DFT results

surface reaction CH$_{2}$CO(ads) + O(ads) → CHCO(ads) + OH(ads) on Co(0001) / rev-vdW-DF2 / d(C–H) at the transition state for the bond being cleaved 1.47 Å / H–O distance in the transition state, forming bond 1.25 Å / magnitude of the TS imaginary frequency with the slab atoms held fixed 1510 cm-1 / transition-state net Bader charge of the adsorbate -1.50 e / ZPE(TS) − ZPE(reactant state) -0.15 eV